DFT (r2SCAN) gives orthorhombic PdAg14Au (No. 38) an atomic volume of 17 Å^3/atom.
DFT (r2SCAN) predicts that orthorhombic Sr2IrZn3 (No. 69) has an Ir–Zn nearest-neighbor distance of 2.47 Å, a Sr–Ir nearest-neighbor distance of 3.21 Å and a Sr–Zn nearest-neighbor distance of 3.28 Å.
DFT (r2SCAN) gives monoclinic Y2NiZn (No. 11) an elastic modulus c44 of 29.5 GPa, an elastic modulus c55 of 12.7 GPa, an elastic modulus c66 of 31.6 GPa, an elastic modulus c15 of -0.7 GPa, an elastic modulus c25 of 2.6 GPa and an elastic modulus c35 of 3.1 GPa.
DFT (r2SCAN) predicts that Y2Pt4P3 (I-4m2) has an average Bader volume of Y of 14.6 Å3, an average Bader volume of Pt of 21.2 Å3 and an average Bader volume of P of 15.1 Å3.
r²SCAN+rVV10 gives triclinic Cs3SnPSe7 (No. 2) a m_e* at 19° from a of 0.69 m_0, an electron effective mass at 13° from [1−1−1] of 0.99 m_0 and an effective mass of electrons (20° from the normal to the a–c plane) of 3.4 m_0.
DFT (r2SCAN) predicts that tetragonal TiCu2 (No. 139) has a DOS(E_F) of 0.30 per eV per atom.
hybrid DFT (HSE06) gives BaFeIrO6 (P312) a maximum absolute local magnetic moment on Fe (atomic-sphere integration) of 3.58 μ_B, a maximum absolute local magnetic moment on Ir (atomic-sphere integration) of 1.12 μ_B and a maximum absolute local magnetic moment on O (atomic-sphere integration) of 0.27 μ_B.
r²SCAN+rVV10 predicts that orthorhombic KYBeTe3 (No. 63) has an average Bader volume of K of 22.3 Å3, an average Bader volume of Y of 15.9 Å3, an average Bader volume of Be of 3.5 Å3 and an average Bader volume of Te of 49.0 Å3.
DFT (r2SCAN) gives Zr2Pt9Al (P4/mmm) a Pt–Al nearest-neighbor distance of 2.76 Å, a shortest Pt–Pt distance of 2.76 Å and a Zr–Pt nearest-neighbor distance of 2.82 Å.
r²SCAN shifted to the HSE06 gap predicts that RbOsF6 (R-3) has a n_o(589 nm) of 1.60 and a n_c(589 nm) of 1.61.
r²SCAN+U shifted to the HSE06 gap gives hexagonal K3CoO3 (No. 176) a n_o(589 nm) of 1.81 and a n_c(589 nm) of 1.59.
DFT (r2SCAN) gives monoclinic YS2 (No. 14) an atomic volume of 20 Å^3/atom.
DFT (r2SCAN) predicts that the 121Sb Mössbauer spectrum of Hf2Pt9Sb (P4/mmm) has a Sb Mössbauer isomer shift with respect to InSb of 0.76 mm/s, a Sb quadrupole coupling constant of -2.79 mm/s, a zz component of the Sb electric-field-gradient tensor in its principal axis system of 6.37 ×10²¹ V/m² and a (V_xx − V_yy)/V_zz at the Sb site of 0.00.
r²SCAN+rVV10 predicts that monoclinic SrCuVTe3 (No. 11) has a plasma energy of 0.96 eV, a r.m.s. Fermi speed of 1.39 ×10⁵ m/s, a figure of merit ρ_0λ of 81.9 ×10⁻¹⁶ Ω m², a lowest free-carrier plasma energy of 0.62 eV, a Drude plasma energy (maximum over directions) of 1.15 eV and a ρλ along the most favorable axis of 63.8 ×10⁻¹⁶ Ω m².
r²SCAN+U gives MgCdMnCl6 (P42nm) an average Bader volume of Mg of 5.6 Å3, an average Bader volume of Cd of 15.9 Å3, an average Bader volume of Mn of 11.5 Å3 and an average Bader volume of Cl of 29.6 Å3.
DFT (r2SCAN) gives tetragonal TiTa2W3 (No. 123) a CIE L* of 74, a CIE a* of 3, a colour coordinate b* of -1 and a CIELAB chroma of 3.